At the HSE06 (partly with r2SCAN force constants) + T-matrix and Boltzmann transport level, Zn on In's site in bixbyite In2O3 (Ia-3) (C2-symmetric In site, neutral, 1 unpaired electron) (remark: the same calculation in r2SCAN missed its lab check; leaves out scattering by the defect's spin or reorientation; the change in the bonds probably reaches beyond the atoms calculated) shows a lattice heat conductivity for 1 × 10¹⁷ defects per cubic centimetre at 300 K of 12.8 W m-1 K-1, a kL (300 K, defect conc. 1e18 cm⁻³) of 12.7 W m-1 K-1, a phonon thermal conductivity at 300 K and a defect density of 1 × 10¹⁹ cm⁻³ of 12.4 W m-1 K-1, a κ_latt(300 K) at a defect concentration of 1×10²⁰ cm⁻³ of 10.4 W m-1 K-1 and a lattice thermal conductivity at 300 K for a defect concentration of 1 × 10²¹ cm⁻³ of 5.91 W m-1 K-1.
According to PBEsol (partly with r2SCAN force constants) + T-matrix and Boltzmann transport, Ba on In's site in ZnInGaO4 (R3m) (ordered model, charge -1, no free-carrier scattering, 1e20 defects/cm³, averaged over directions) (remark: the same calculation in r2SCAN missed its lab check on dopants that give free carriers; the defect's scattering is probably a little low; the real, disordered material conducts heat much less well) has a lattice thermal conductivity κL at 300 K including only the force-constant perturbation of the defect of 19.2 W m-1 K-1.